{"formula": "orthorhombic Cd(IO₃)F", "sg": "P2₁2₁2₁, #19", "xc": "r²SCAN", "F 2p PDOS per atom integrated over occupied states": 5.7, "occupied F 2p band center relative to the valence band maximum [eV]": -2.46}
{"formula": "tetragonal BaZnGaAl₂", "sg": "I4mm, #107", "xc": "r²SCAN", "ratio of absorption cross-section to particle volume for a small sphere suspended in water at wavelengths of 400 to 700 nm [μm²/μm³]": 12, "ratio of absorption cross-section to particle volume for a small sphere suspended in water at wavelengths of 700 to 1350 nm [μm²/μm³]": 5.9}
{"formula": "Sr2MgSb2", "sg": "Cmc21", "xc": "r²SCAN", "electronic band gap at the r2SCAN level without SOC [eV]": 1.20}
{"formula": "orthorhombic AgTaP₂O₆(P₂O₇)", "sg": "P2₁2₁2₁, #19", "xc": "r2SCAN+SOC", "SOC-induced valence-band spin splitting [meV]": 3, "conduction-electron spin splitting [meV]": 20, "coefficient α of the linear-in-k spin splitting in the conduction band [eV Å]": 0.16}
{"formula": "ScRhInAl4", "sg": "P4/mmm", "xc": "r²SCAN", "real permittivity ε′ at 633 nm": 5.5, "imaginary dielectric function ε2(633 nm)": 19}
{"formula": "TaMoIrPt", "sg": "Pmmm", "xc": "r²SCAN", "reflectivity for light of wavelength 450 nm [%]": 58, "reflectivity for light of wavelength 550 nm [%]": 58, "reflectivity for light of wavelength 633 nm [%]": 57, "reflectivity for light of wavelength 650 nm [%]": 57}
{"formula": "triclinic La₄Zr₃O₁₂", "sg": "P1̄, #2", "xc": "r²SCAN", "splitting of the top two valence bands [eV]": 0.04}
{"formula": "GdSi2", "sg": "P6/mmm", "xc": "r²SCAN", "bulk modulus B [GPa]": 89}
{"formula": "HfPt3Al", "sg": "C2/m", "xc": "r²SCAN", "heat of formation [eV per atom]": -1.07}
{"formula": "orthorhombic Sc₆Co₂Sn", "sg": "Immm, #71", "xc": "r²SCAN", "average Bader volume of Sc [Å3]": 14.8, "average Bader volume of Co [Å3]": 26.5, "average Bader volume of Sn [Å3]": 40.0}
{"formula": "orthorhombic Sc₄GaAlO", "sg": "Cmcm, #63", "xc": "r²SCAN", "magnitude of CQ(Al) [MHz]": 1.68, "highest-frequency Al NQR line [MHz]": 0.503, "main component Vzz of the EFG tensor at O [×10²¹ V/m²]": 3.51, "ηQ(O)": 0.01, "magnitude of CQ(O) [MHz]": 2.17, "highest-frequency O NQR line [MHz]": 0.652}
{"formula": "Ba2ZnGe2OS6", "sg": "P-421m", "xc": "r²SCAN", "main component Vzz of the EFG tensor at Ba [×10²¹ V/m²]": 2.42, "ηQ(Ba)": 0.99, "magnitude of CQ(Ba) [MHz]": 13.8, "highest-frequency Ba NQR line [MHz]": 7.96, "main component Vzz of the EFG tensor at Zn [×10²¹ V/m²]": 0.28, "ηQ(Zn)": 0.00}
{"formula": "rhombohedral Na₂Ni₃Cl₈", "sg": "R3̄m, #166", "xc": "r2SCAN+U", "average Bader charge of Na [e]": 0.89, "average Bader charge of Ni [e]": 1.19, "average Bader charge of Cl [e]": -0.67}
{"formula": "trigonal PbScPuO₆", "sg": "P3̄1c, #163", "xc": "r2SCAN+U", "energy above the convex hull [meV atom⁻¹]": 150, "D_calc [g/cm3]": 7.16}
{"formula": "rhombohedral LaPd₆B", "sg": "R3̄m, #166", "xc": "r²SCAN", "DOS(EF) [per eV per atom]": 0.34}
{"formula": "FrFeF3", "sg": "C2/m", "xc": "r2SCAN+U", "magnetic moment per atom [Bohr magnetons per atom]": 0.00}
{"formula": "monoclinic Hg₂Mo₂TeO₉", "sg": "P2₁/c, #14", "xc": "HSE06", "calculated smallest valence-to-conduction band separation at the same k-point [eV]": 2.99, "calculated fundamental gap including spin–orbit effects [eV]": 2.92, "calculated smallest same-k valence-to-conduction gap with SOC [eV]": 2.99}
{"formula": "tetragonal PrCoSi", "sg": "P4/nmm, #129", "xc": "r²SCAN", "remark": "4f moments left out", "log-log slope of magnetic moment versus volume": 0.05}
{"formula": "orthorhombic MoPt₂", "sg": "Cmcm, #63", "xc": "r²SCAN", "reflectivity for light of wavelength 450 nm [%]": 65, "reflectivity for light of wavelength 550 nm [%]": 65, "reflectivity for light of wavelength 633 nm [%]": 63, "reflectivity for light of wavelength 650 nm [%]": 62}
{"formula": "tetragonal HgBeO₂", "sg": "I4̄2d, #122", "xc": "r2SCAN shifted to the HSE06 gap", "static refractive index n(0)": 2.35, "ε∞": 5.51, "refractive index at 589 nm": 2.62, "long-wavelength refractive-index anisotropy": 0.150, "birefringence Δn at 589 nm": 0.382, "absorption threshold for vertical transitions at α = 1 μm⁻¹ [eV]": 1.70}
{"formula": "trigonal BaCaMg₂Si₂", "sg": "P3̄m1, #164", "xc": "r²SCAN", "bare Drude plasma energy [eV]": 1.55, "first (lowest) plasmon energy [eV]": 11.60, "threshold photon energy ħω_ib for interband absorption [eV]": 0.45, "solar-weighted absorptance of an optically thick sample [%]": 56, "luminous transmittance T_lum for a 10 nm thin film [%]": 27, "hyperbolic bandwidth [eV]": 0.00}
{"formula": "orthorhombic CaCu₁₀Ag", "sg": "Pmmm, #47", "xc": "r²SCAN", "ratio of absorption cross-section to particle volume for a small sphere suspended in water at wavelengths of 400 to 700 nm [μm²/μm³]": 22, "ratio of absorption cross-section to particle volume for a small sphere suspended in water at wavelengths of 700 to 1350 nm [μm²/μm³]": 4.4}
{"formula": "rhombohedral Sr₃LaNb₃O₁₂", "sg": "R3, #146", "xc": "r²SCAN", "rate of change of the band gap with pressure [meV/GPa]": 10.1, "calculated band-gap deformation potential dE_g/d ln V [eV]": -1.26, "calculated dE_g^dir/d ln V [eV]": -1.61, "bulk modulus (K) [GPa]": 125}
{"formula": "monoclinic Na₂MnS₃", "sg": "C2/m, #12", "xc": "r²SCAN", "electron band mass [m0]": 2.70}
{"formula": "rock-salt calcium polonide", "xc": "r2SCAN+rVV10", "average Bader charge of Ca [e]": 1.45, "average Bader charge of Po [e]": -1.45}
{"formula": "orthorhombic Ba₄Y₂Cu₅FeO₁₄", "sg": "Cmmm, #65", "xc": "r2SCAN+U", "C11 [GPa]": 276, "C12 [GPa]": 65.0, "C13 [GPa]": 125, "C22 [GPa]": 154, "C23 [GPa]": 65.9, "C33 [GPa]": 238}
{"formula": "tetragonal NaAcCd₂O₄", "sg": "I4/mmm, #139", "xc": "r²SCAN", "volume [Å³ per atom]": 14.7}
{"formula": "C15H11NO3S", "sg": "P-1", "xc": "r2SCAN+rVV10", "average Bader charge of C [e]": 0.23, "average Bader charge of H [e]": 0.08, "average Bader charge of O [e]": -1.19, "average Bader charge of N [e]": -1.29, "average Bader charge of S [e]": 0.51}
{"formula": "trigonal NaTlAg₂Te₂", "sg": "P3̄m1, #164", "xc": "r2SCAN+rVV10", "splitting of the top two valence bands [eV]": 0.00}
{"formula": "tetragonal Mg₃Ag₇Zn₂", "sg": "I4/mmm, #139", "xc": "r²SCAN", "plasma energy [eV]": 7.97, "root-mean-square Fermi velocity [×10⁵ m/s]": 12.2, "ρ0 × λ [×10⁻¹⁶ Ω m²]": 9.77, "minimum plasma frequency [eV]": 7.86, "largest principal plasma frequency [eV]": 8.02, "product of resistivity and electron mean free path along the most favourable axis [×10⁻¹⁶ Ω m²]": 9.43}
{"formula": "orthorhombic FrZnAmTe₃", "sg": "Cmcm, #63", "xc": "r2SCAN+rVV10", "calculated Eg [eV]": 0.00}
{"formula": "rhombohedral Zr₆SbN", "sg": "R3̄, #148", "xc": "r²SCAN", "zirconium 4d density of states at the Fermi energy per eV per zirconium atom": 0.85, "antimony 5s density of states at the Fermi energy per eV per antimony atom": 0.016, "antimony 5p density of states at the Fermi energy per eV per antimony atom": 0.061, "nitrogen 2p density of states at the Fermi energy per eV per nitrogen atom": 0.086}